{"formula": "substitutional Mo on Ni sites at the Σ3 (111)[1-10] STGB in CsCl-structured NiAl", "case": "GB solute coverage = 1.76 atoms nm⁻²", "xc": "RPBE", "remark": "not checked against measurements", "segregation energy from the same sort of site in bulk NiAl (negative if bound) at the most stable site [eV]": -0.24}